r²SCAN+rVV10 predicts that potassium tetraselenoantimonate (R3c) has a bulk over shear modulus of 2.80, a longitudinal sound speed of 2.64 km/s, a transverse sound speed of 1.30 km/s, a mean sound speed of 1.46 km/s, a Debye temperature of 138 K and a minimum lattice thermal conductivity of 0.29 W/(m K). r2SCAN gives half-Heusler SnCoNb an energy of formation of -0.30 eV per atom. r²SCAN+rVV10 predicts that C$_{12}$H$_{6}$MnN$_{2}$O$_{4}$ (C2/c) has an electron density of states mass of 5.0 m_e, an effective density of conduction states at 300 K of 2.8e+20 per cm³, a distance to the next conduction band of its spin of 0.17 eV, a hole mass of 23 m_e, a hole density of states mass of 16 m_e and an effective density of valence states at 300 K of 1.6e+21 per cm³. r²SCAN+U predicts that V2OF5 (C2) has a mean Bader charge (V) of 2.24 e, a mean Bader charge (O) of -0.90 e and a mean Bader charge (F) of -0.71 e. r2SCAN gives Ba3Zn5 (P63/mmc) a states at the Fermi level per eV per atom of its element (Ba 5d) of 0.98 and a states at the Fermi level per eV per atom of its element (Zn 3d) of 0.007. HSE06 gives C$_{7}$H$_{13}$N$_{3}$O$_{3}$ (P2$_{1}$) a theoretical least direct gap of 6.34 eV and a theoretical band gap with spin-orbit coupling of 6.32 eV. r²SCAN + spin-orbit coupling gives CH5FO4PSc (P212121) a valence spin splitting of 0.00 meV and a conduction spin splitting of 0.00 meV. r2SCAN gives Bi$_{14}$WO$_{24}$ (bismuth tungsten oxide) (I4/m) a mean Bader charge (Bi) of 1.93 e, a mean Bader charge (W) of 2.49 e and a mean Bader charge (O) of -1.23 e. r2SCAN predicts that Mg2HfPt9 (P4/mmm) has an interband ε2 (3 eV) of 14 and an interband ε2 (5 eV) of 8.4. r²SCAN+rVV10 predicts that RbGaAl$_{2}$I$_{8}$ (rubidium gallium aluminum iodide) (P-3) has a mean Bader charge (Rb) of 0.89 e, a mean Bader charge (Ga) of 0.58 e, a mean Bader charge (Al) of 2.19 e and a mean Bader charge (I) of -0.73 e. r²SCAN + spin-orbit coupling gives CaAl$_{4}$Se$_{7}$ (calcium aluminum selenide) (Pmn2$_{1}$) a valence spin splitting of 3 meV, a conduction spin splitting of 0.00 meV and a conduction spin splitting coefficient α of 0.05 eV Å. r2SCAN predicts that the Sc-Mg-Ni compound Sc$_{12}$MgNi$_{6}$ (Im-3) has an energy of formation of -0.27 eV per atom.